At the transition-state theory on optB88-vdW//r2SCAN+rVV10 level, tetrakis(dimethylamido)hafnium adsorbed on a full inhibitor layer of FC6H4NH2 (bound by FC6H4NH2 + OH* → C6H5NF* + H2O; 3.3 per nm²), less one molecule per cell, on a-HfO2 (6.7 OH/nm²) (surface cell area 1.19 nm², p = 10 Pa) (remark: not checked against measurements; one patch of a glass that a learned potential made; with estimated vibrations) shows a log10 of the equilibrium fractional coverage by the intact molecule, ignoring reactions (250 °C) of -2.4.
According to transition-state theory on r2SCAN+rVV10, MoO2Br2 adsorbed on a full inhibitor layer of (dimethylamino)trimethylsilane (bound by SiMe3(NMe2) → SiC5H14N* + ½ H2; 2.0 per nm²), less one molecule per cell, on bare W(110) (1.48 nm² cell, gas at 10 Pa) (remark: not checked against measurements; with estimated vibrations) has a log10 of the equilibrium fractional coverage by the intact molecule, ignoring reactions (400 °C) of 0.0.
According to transition-state theory on rev-vdW-DF2//r2SCAN+rVV10, Co(CO)3(NO) adsorbed on a full inhibitor layer of (dimethylamino)trimethylsilane (bound by SiMe3(NMe2) + H* → SiC3H9* + C2H7N; 2.8 per nm²) on a-SiO2 (4.1 OH/nm²) (surface cell area 1.45 nm², p = 10 Pa) (remark: not checked against measurements; one patch of a glass that a learned potential made; the slab has a lower form; with estimated vibrations) has a log10 of the equilibrium fractional coverage by the intact molecule, ignoring reactions (250 °C) of -10.1.